Ir3LuB2 (space group P6/mmm) by OFR2 -> average volume per atom 13 Å³/atom
YbOCl (space group R-3m), external pressure of 6 GPa by MS-B86bl (remark: 4f levels left out) -> calculated E_g (direct) 5.471 eV
ZrTiZn (space group I4mm), on the lattice of ZrTiAg by r2SCAN+SOC -> density of states N(E) averaged over approximately E_F ± 0.2 eV 1.124 states/eV per atom, Fermi velocity averaged over the Fermi surface 2.615 10⁵ m/s
Cu2MgSrSi2 (space group P-3m1) by HSEsol -> incompressibility 76 GPa
BSiPN4 (space group R3), +4.5% biaxial strain parallel to (10-10) by PBEsol+D3 -> strain energy 63.09 meV per atom, average of the two in-plane principal stresses (tension taken as positive) 17.81 GPa
Sr6SeSTe4 (space group C2/m) by vdW-DF-cx -> average volume per atom 34 Å³/atom
Sn4NiCo2 (space group R-3m) by BLYP -> calculated band-gap energy 0.0 eV
ordered Ba0.75Sr0.25S0.25Se0.75 (space group Pmmm) by PBEsol+SOC (remark: doubtful: it includes the strain energy of another functional's geometry) -> E_mix (ref. Ba4SSe3 and Sr4SSe3, both Pmmm) 8.574 meV per atom
Cu4HfY (space group P4/mmm) by WC -> average volume per atom 16 Å³/atom
NbCaO3 (space group R3c) by r²SCAN -> average volume per atom 12 Å³/atom
RbK2OCl (space group P4/mbm) by HSE06 -> a-axis lattice constant 7.172 angstrom, cell length c 5.560 angstrom, calculated density 2.498 g/cc, avg. NN distance r_NN 2.798 angstrom
ZnAg3 (space group P63/mmc) by r²SCAN -> average volume per atom 16 Å³/atom